We ran r2SCAN+rVV10 on a single Zn adatom at a B step (with a triangular microfacet) of Au(111) and found that its distance to the nearest Au atom (at the step's foot) is 2.53 Å, its Bader charge (at the step's foot) is 0.55 e and its magnitude of its Hirshfeld spin moment (at the step's foot) is 0.00 μB.